Computed values

tetragonal Sb₂S₂Te (I4/mmm, #139), at a pressure of 8 GPa; DFT (PBE) (remark: doubtful); density of states within about 0.2 eV of the Fermi energy 0.103 states/eV per atom
β-Sn-type InSb, under biaxial strain of +1% in the (001) plane, other dimensions fixed; DFT (r2SCAN); density of states within about 0.2 eV of the Fermi energy 0.394 states/eV per atom; Fermi velocity averaged over the Fermi surface 12.45 10⁵ m/s; energy relative to the unstrained structure 2.171 meV atom⁻¹; average in-plane stress (tensile positive) 1.197 GPa
trigonal Co₃PdSi₂ (P3̄m1, #164), at a pressure of 3 GPa; DFT (PBEsol); density of states within about 0.2 eV of the Fermi energy 0.681 states/eV per atom; spin polarization near the Fermi level -15.88 %; highest spin moment of any atom 0.507 μB
orthorhombic Al₄PtCoCu₂ (Cmmm, #65); DFT (r2SCAN); density of states within about 0.2 eV of the Fermi energy 0.218 states/eV per atom; spin polarization near the Fermi level 1.57 %; highest spin moment of any atom 1.114 μB
orthorhombic TiZr₂HfN₄ (Pmm2, #25), +1% (001) biaxial strain; SCAN; density of states within about 0.2 eV of the Fermi energy 0.290 states/eV per atom
hexagonal Ga₂Sr (P6/mmm, #191); DFT (PBEsol); density of states within about 0.2 eV of the Fermi energy 0.441 states/eV per atom; Fermi velocity averaged over the Fermi surface 5.602 10⁵ m/s; Voigt–Reuss–Hill shear modulus 34.27 GPa; VRH-averaged elastic modulus E 82.76 GPa; C11 114.5 GPa; C12 29.71 GPa
hexagonal close-packed Nb; DFT (PBEsol); density of states within about 0.2 eV of the Fermi energy 1.336 states/eV per atom; Fermi velocity averaged over the Fermi surface 5.067 10⁵ m/s
NiGe (P213); RPBE; density of states within about 0.2 eV of the Fermi energy 0.384 states/eV per atom
rhombohedral Bi₃Sn₃Th₂ (R3̄m, #166), uniaxial ε_[0001] = +3%, ε_⊥ = 0; DFT (r2SCAN) (remark: doubtful); density of states within about 0.2 eV of the Fermi energy 0.643 states/eV per atom
orthorhombic VTaZrSc (Pmm2, #25); DFT (PBEsol); density of states within about 0.2 eV of the Fermi energy 1.060 states/eV per atom; Fermi velocity averaged over the Fermi surface 3.144 10⁵ m/s; Voigt–Reuss–Hill shear modulus 39.33 GPa; VRH-averaged elastic modulus E 106.1 GPa; Poisson's ratio (Hill) 0.349; longitudinal wave speed c_L in a polycrystal 4.531 km/s
FeTaTe4 (P2/m); DFT (LDA); density of states within about 0.2 eV of the Fermi energy 0.693 states/eV per atom; spin polarization near the Fermi level -25.74 %; highest spin moment of any atom 1.215 μB
1T-MoS2 (P-3m1); LAK; density of states within about 0.2 eV of the Fermi energy 0.386 states/eV per atom
HfZrN2 (C2/m), -3% uniaxial strain along [001]; DFT (PBE); density of states within about 0.2 eV of the Fermi energy 0.271 states/eV per atom; energy relative to the unstrained structure 15.27 meV atom⁻¹; σ (uniaxial, tension positive) -13.62 GPa
hexagonal VWP₂Cl₂ (P6̄m2, #187); DFT (PBE); density of states within about 0.2 eV of the Fermi energy 0.737 states/eV per atom
tetragonal NbTiN₂ (P4/mmm, #123), strained +3% in shear between [110] and [001]; rSCAN; density of states within about 0.2 eV of the Fermi energy 0.454 states/eV per atom; Fermi velocity averaged over the Fermi surface 7.782 10⁵ m/s
hexagonal Ti₂LaCsS₆ (P6̄m2, #187); DFT (PBEsol); density of states within about 0.2 eV of the Fermi energy 0.280 states/eV per atom
rhombohedral TaNbCSi (R3m, #160); DFT (PBE); density of states within about 0.2 eV of the Fermi energy 0.674 states/eV per atom; Fermi velocity averaged over the Fermi surface 4.958 10⁵ m/s
rhombohedral SnCdPAs (R3m, #160), uniaxial ε_[0001] = -2.4%, ε_⊥ = 0; PBE+D3; density of states within about 0.2 eV of the Fermi energy 0.223 states/eV per atom; Fermi velocity averaged over the Fermi surface 3.569 10⁵ m/s; energy relative to the unstrained structure 4.594 meV atom⁻¹; σ (uniaxial, tension positive) -2.297 GPa
trigonal SrSiCO (P3m1, #156); DFT (PBEsol); density of states within about 0.2 eV of the Fermi energy 0.950 states/eV per atom
monoclinic NiPtCo₂ (C2/m, #12), +1.2% (001) biaxial strain; DFT (PBE); density of states within about 0.2 eV of the Fermi energy 1.068 states/eV per atom; Fermi velocity averaged over the Fermi surface 3.015 10⁵ m/s; spin polarization near the Fermi level -67.47 %; highest spin moment of any atom 1.822 μB
SnHgSe2, sheet; DFT (PBEsol); density of states within about 0.2 eV of the Fermi energy 0.389 states/eV per atom
Co4ZnGe3 (R3); optB88-vdW; density of states within about 0.2 eV of the Fermi energy 0.610 states/eV per atom; spin polarization near the Fermi level -37.53 %; highest spin moment of any atom 0.541 μB
monoclinic ordered Sn₀.₂₅Si₀.₇₅ (C2/m, #12); DFT (PBE); density of states within about 0.2 eV of the Fermi energy 0.198 states/eV per atom
MoSeTe, sheet, in-plane ε_xx = ε_yy = +1.5%; DFT (PBEsol) (remark: doubtful); density of states within about 0.2 eV of the Fermi energy 0.218 states/eV per atom
FeNi2O3 (P-3m1), +0.8% biaxial strain in the (10-10) plane; vdW-DF-C09 (remark: not the ground state); density of states within about 0.2 eV of the Fermi energy 1.020 states/eV per atom; spin polarization near the Fermi level -36.53 %; highest spin moment of any atom 3.534 μB; energy relative to the unstrained structure 0.481 meV atom⁻¹; average in-plane stress (tensile positive) 1.239 GPa
rhombohedral HfTi₂PbO₆ (R32, #155); PW91; density of states within about 0.2 eV of the Fermi energy 0.427 states/eV per atom; spin polarization near the Fermi level 57.69 %; highest spin moment of any atom 0.699 μB
TaMoS4 (Pm); PBE+D3(BJ); density of states within about 0.2 eV of the Fermi energy 0.443 states/eV per atom
hexagonal CuCoTi₆ (P6̄m2, #187); DFT (PBEsol); density of states within about 0.2 eV of the Fermi energy 1.387 states/eV per atom; highest spin moment of any atom 0.003 μB
hexagonal NbSTe (P6̄m2, #187); rVV10; density of states within about 0.2 eV of the Fermi energy 1.222 states/eV per atom
tetragonal ZrCuBaO₄ (I4mm, #107); DFT (r2SCAN) (remark: doubtful); density of states within about 0.2 eV of the Fermi energy 0.093 states/eV per atom
Ni5Ga3 (Cmmm); DFT (r2SCAN); density of states within about 0.2 eV of the Fermi energy 0.456 states/eV per atom
tetragonal NiCoHfSi₂ (I4̄m2, #119), +2.4% (001) biaxial strain; DFT (PBEsol); density of states within about 0.2 eV of the Fermi energy 0.825 states/eV per atom; energy relative to the unstrained structure 11.03 meV atom⁻¹; average in-plane stress (tensile positive) 5.300 GPa